{"formula": "antipolar o-ZrO2 (Pbca) with 18.8% Y cation substitution compensated by 4.69% vacancies on the O sublattice", "case": "zero stress, one Zr26Y6O61 special quasirandom structure (SQS)", "xc": "r2SCAN+rVV10", "remark": "not checked against measurements; the polar phase is strongly distorted; a more distorted form of the stress-free polar phase is lower; the antipolar phase is strongly distorted; a more distorted form of the stress-free antipolar phase is lower", "energy relative to the polar o-phase (Pca2_1) [meV per formula unit]": -10.4}